Simulation summary

Q: What does DFT-HSE06 give for Mg<sub>7</sub>Cu<sub>2</sub>O<sub>9</sub> (I4/mmm)?
A: The calculated energy gap is 3.1 eV.